Computed values

compound, space group, method, highest spin moment in any atom-centred sphere [Bohr magnetons]
SrMn2Cl6, P-31m, r2SCAN+U+rVV10, 4.50
Cr4GaAl, Cmmm, r2SCAN, 2.48
Mn-Pd-Ag compound MnPd₆Ag₅, "Cmmm, No. 65", r2SCAN, 4.24
MgMnInCl5, C2/c, r2SCAN+U+rVV10, 4.34
Cr2F7, Imma, r2SCAN+U, 2.39
cobalt sulfide (Co₉S₈), "Fm-3m, No. 225", r2SCAN, 0.29
Ca3MnGa3Ge2, P-62m, r2SCAN, 3.86
zinc manganese tantalum oxide (Zn₂MnTaO₆), "P1, No. 1", r2SCAN+U, 3.33